Simulation summary

crystal & symmetry & case & method & remark & top zone-centre optical mode [cm⁻¹] \\
\hline
Ag2TeS & Cmc21 & - & PET-OMAD-S (machine-learned potential) & without LO-TO splitting & 269 \\
NbCuNi6 & Cmmm & -2% biaxial strain in the (001) plane & PET-OMAD-S (machine-learned potential) & without LO-TO splitting & 298 \\
EuIn2O4I & #123 & - & r2SCAN & without LO-TO splitting & 558 \\
TiTaRuAl3 & #38 & - & PBEsol & without LO-TO splitting & 366 \\
Sr2BiF2 & #139 & - & GAM & without LO-TO splitting & 281 \\
Ba2PCl & #166 & - & PBEsol & without LO-TO splitting & 222 \\
ordered TiPtGe0.5Sn0.5 & #160 & - & PBEsol & without LO-TO splitting & 291 \\
CaSnC4N4S4 & C2 & - & r2SCAN & without LO-TO splitting & 2127 \\